formula  space group  theory  remark  result
MgSn₄O₅  P6₃mc, no. 186  GGA-PBEsol  -  ρ 5.396 g/cc; mean distance to the closest neighbouring atom 2.139 Å; a-axis lattice constant 3.319 Å; unit-cell parameter c 37.37 Å; mean distance d_avg of the 4 nearest atoms from the Sn site 2.399 Å
MoCrN  P4/nmm, no. 129  MACE-MPA-0 (machine-learned potential)  without LO-TO splitting  highest phonon wavenumber at q = 0 (without LO–TO splitting) 517 cm-1
CdBeSSe  Pmm2, no. 25  PET-MAD-S 1.6 (machine-learned potential)  -  E_f -0.87 eV atom⁻¹
2H-SnS₂  -  LDA (VWN)  doubtful: it includes the strain energy of another functional's geometry  structural energy difference relative to the Fd3̄m form -6.42 meV/atom